DFT results

compound & system & method & remark & ⁶⁹Ga isotropic hyperfine coupling [MHz] & ⁶⁹Ga anisotropic hyperfine parameter b (A∥ = a + 2b) [MHz] \\
\hline
monoclinic Ga2O3 & defect pair of Sn incorporated on the Ga sublattice and Ca incorporated on the Ga sublattice, charge +1, spin 1/2, on the Ga site with 6 O at a mean 2.00 Å and the Ga site with 6 O at a mean 2.00 Å, about C1 symmetry, nucleus: Ga with 6 O at 1.94 to 2.08 Å, 4.38 Å from the atom with the most spin & PBEsol on HSE06 geometries & the isotropic part lacks core polarization & -12.4 & 0.83 \\
GaN & Tc incorporated on the Ga sublattice, charge +1, spin 1/2, about Cs symmetry, nucleus: Ga with 4 N at 1.94 to 1.98 Å, 3.26 Å from the atom with the most spin & r2SCAN on HSE06 geometries & the isotropic part lacks core polarization; in a test radical the isotropic part was over 25% off the all-electron value & 57.1 & 4.60 \\
GaP & defect pair of a H interstitial and Si incorporated on the Ga sublattice, charge +1, spin 1/2, about C3v symmetry, nucleus: Ga with 4 P at 2.34 to 2.35 Å, 2.34 Å from the atom with the most spin, mean of 3 alike & HSE & this charge is never the stable one; the isotropic part lacks core polarization & -31.4 & -1.59 \\
GaAs & defect pair of Ga on the As site and As on the Ga site, charge -1, spin 1/2, about C3v symmetry, nucleus: Ga with 3 Ga at 2.39 Å and 1 As at 2.49 Å, part of the defect, 4.03 Å from the atom with the most spin & PBEsol on HSE06 geometries & this charge is never the stable one; the isotropic part lacks core polarization & -7.48 & 9.02 \\
3C-SiC & Ga incorporated on the Si sublattice, 3C polytype, charge 0, spin 1/2, about C3v symmetry, nucleus: Ga with 4 C at 1.98 to 2.11 Å, part of the defect, 2.11 Å from the atom with the most spin & DD-PBE0 on HSE06 geometries & the isotropic part lacks core polarization & -116 & 25.9 \\